cubic CdO2 (Pa-3), -2.4% biaxial strain in the (110) plane | GGA-PBEsol | theoretical E$_{g}$: 1.26 eV
GaSbAs$_{2}$ (No. 166), fixed GaAlAs$_{2}$ cell | HSE06 | theoretical E$_{g}$: 0.00 eV